First-principles data

crystal  system  functional  remark  result
C2H2(a) → 2 CH(a) over the Al/Sc-terminated Al3Sc(111) facet  -  r2SCAN+rVV10//rev-vdW-DF2  not checked against measurements  reaction energy for separately adsorbed reactants and products 0.24 eV
bare Cu(110)  reaction BuSH → SH* + C4H9* (BuSH = butanethiol), 1.08 nm² cell  rev-vdW-DF2//r2SCAN+rVV10  not checked against measurements  final-state energy with products adsorbed, relative to reactants at infinite separation -1.59 eV
Si(100)-(2×1) slab fully F-capped at the dimers, one F per dimer atom  etch step (*Si)SiF3 + *Ge-F → *Si + *Ge + SiF4(g) (SiF4 leaving, with a neighbour's F; once the site has reacted with 2 F2; Ge in place of one of the site's Si neighbours), 1.18 nm² cell  HSE06-D3(BJ)//r2SCAN+rVV10 with a ωB97M-V cluster correction  not checked against measurements  reaction energy with the products still adsorbed -0.14 eV
reaction Si3H8* + Cl* → SiH3SiH2SiH2* + HCl* on Si-terminated C54-TiSi2(111) precovered with 10.3 Cl per nm²  1.36 nm² cell  rev-vdW-DF2  not checked against measurements; the surface itself rearranges; the layer rearranges into a lower form than its reference; an adsorbed state may be short-lived; it may split as it lands; the layer has a lower arrangement that the search missed; may include a further rebuilding of the surface  reaction energy for separately adsorbed reactants and products 0.89 eV
surface reaction CH3CNCH3* → CH3NCCH2* + H* on the Si-terminated MnP-type RhSi(011) surface (axes b < a < c)  -  r2SCAN+rVV10//rev-vdW-DF2  not checked against measurements  reaction energy for separately adsorbed reactants and products 0.31 eV
TiN (100), bare  reaction Hf(OiPr)4 → Hf(OiPr)3* + OiPr* (Hf(OiPr)4 = tetraisopropoxohafnium), 1.78 nm² cell  RPBE//r2SCAN+rVV10  not checked against measurements  ΔE, separated reactants → adsorbed products, annealed surface 0.92 eV
H elimination from adsorbed cyclo[CH2CH2CH2CH2CH2CH2] to adsorbed cyclo[CH2CH2CH2CH2CH2CH] plus adsorbed H on the Si-terminated Mo5Si3(110) surface  -  RPBE//rev-vdW-DF2  not checked against measurements  reaction energy for separately adsorbed reactants and products -0.11 eV
reaction Al(CH3)2(Cp)* → Al(CH3)(Cp)* + CH3* on Al-terminated Al3Ta(110)  -  rev-vdW-DF2  this method puts whole depositions too far uphill  reaction energy for separately adsorbed reactants and products 0.24 eV
elementary step *Cp → *cyclo[CCHCHCHCH] + *H on the Co/Si termination of CoSi(100)  -  r2SCAN+rVV10//rev-vdW-DF2  not checked against measurements; the slab's lower magnetic state isn't used  reaction energy for separately adsorbed reactants and products 0.24 eV
elementary step PH3* → PH2* + H* at the Al/Ir-terminated (110) surface of IrAl  -  r2SCAN+rVV10//rev-vdW-DF2  not checked against measurements  reaction energy for separately adsorbed reactants and products -0.93 eV
Mo(NH2)F4* decomposition to Mo(NH2)F3* + F* over Mo/N-terminated β-Mo2N(001)  -  rev-vdW-DF2  this method puts whole depositions too far uphill  reaction energy for separately adsorbed reactants and products -0.26 eV
amorphous Al2O3 with 7.2 OH per nm²  reaction [C2H2N3]* + Mo(CO)6 → [C2H2N3]Mo(CO)5* + CO at a full inhibitor layer of 1,2,4-triazole (bound by triazole + OH* → C2H2N3* + H2O; 2.7 per nm²), 1.11 nm² cell  optB88-vdW//r2SCAN+rVV10  not checked against measurements; one patch of a glass that a learned potential made; the slab has a lower form  final-state energy with products adsorbed, relative to reactants at infinite separation 0.06 eV; reaction energy from the separated reactants to the separated products 0.31 eV